Simulation summary

Sc5PdPt2 (space group Pbam) was studied in DFT-r2SCAN, where its nearest neighbours (Sc–Pd) equals 2.60 Å and its nearest neighbours (Sc–Pt) equals 2.61 Å.